HSE06 run on AuClTe2 [Cmcm] finished: calculated energy gap = 0.0 eV
HSE06 run on AgNbSe4Zn [P-42m] finished: calculated E_g^dir = 1.23 eV
r2SCAN+rVV10 run on AsBrCdHg [P2/m] finished: calculated energy gap = 1.3 eV
r2SCAN+U run on CsCrICl2 [P42/mcm] finished: largest local moment = 3.59 Bohr magnetons, magnetization = 0.00 T, energetic preference for ferromagnetism over the lowest-lying alternative ordering = -11 meV per magnetic atom
r2SCAN run on Li3ScCl6 [C2/m] finished: net magnetization = 0.0 μB per atom
HSEsol run on AsCuMg [P4/nmm] finished: calculated E_g^dir = 0.43 eV, theoretical density = 5.58 g/cc, energy above the convex hull of competing phases = 6 meV per atom
G0W0@r2SCAN run on Cs2S3Ti [Cmcm], start: r²SCAN finished: G0W0-corrected r2SCAN minimum direct band gap = 2.71 eV, ΔE_g (direct minus fundamental, G0W0 from r²SCAN) = 0.00 eV
r2SCAN+U run on Ba3Fe4MoO12 [C2] finished: formation energy per atom = -2.3 eV/atom
r2SCAN+rVV10 run on I2MnNi [P-4m2] finished: volume per atom = 26 A^3/atom
PBE0 run on AcNbO4 [Cmc21] finished: volume per atom = 14 A^3/atom
r2SCAN run on In4Ni2Sc3 [P-6] finished: theoretical density = 6.84 g/cc, energy above the convex hull of competing phases = -35 meV per atom, energy of cohesion = 3.98 eV/atom, D(E_F) = 0.26 per eV per atom
HSE06 run on KY(SO4)2 (potassium yttrium double sulfate) [R32] finished: formation energy per atom = -2.2 eV/atom
r2SCAN+U run on RbAgMnF7 [P-31c] finished: theoretical density = 4.57 g/cc, energy above the convex hull of competing phases = 68 meV per atom
r2SCAN run on Na2O2Zn [Ibam] finished: formation energy per atom = -1.5 eV/atom; vs experiment: Na2O2Zn (phase not stated): formation enthalpy = -188 kcal/mol, or -1.63 eV/atom (298 K)
an optimally tuned hybrid (PBE-based, with a spin-orbit correction) run on CuHfKS3 [Cmcm] finished: calculated lowest direct band gap minus fundamental band gap from the optimally tuned hybrid = 0.04 eV
r2SCAN run on GaMnRh2 [Fm-3m] finished: shear modulus of elasticity = 83 GPa, modulus of elasticity = 220 GPa
r2SCAN run on NaSbTe2 [Fdd2] finished: volume per atom = 33 A^3/atom
r2SCAN run on B8CoV [P2/m] finished: formation energy per atom = -0.2 eV/atom
r2SCAN+U run on CuCoF6 [C2/m] finished: energetic preference for ferromagnetism over the lowest-lying alternative ordering = -200 meV per magnetic atom
HSE06 run on BeNNa [P42/mmc] finished: calculated E_g^dir = 2.02 eV
r2SCAN run on AlGeLaPt2 [P4/nmm] finished: formation energy per atom = -1.1 eV/atom
r2SCAN run on LiLuSn [P63mc] finished: formation energy per atom = -0.7 eV/atom
PBE run on GdLiS2 [R-3m] finished: formation energy per atom = -1.9 eV/atom
HSE06 run on NaMnO2 [I41/amd] finished: calculated energy gap = 3.5 eV